Q: What does PBE+D3(BJ) give for a 2D sheet of Sb4SeTe5 in P2/m, monoclinic (1L)?
A: The formation energy is -0.07 eV/atom.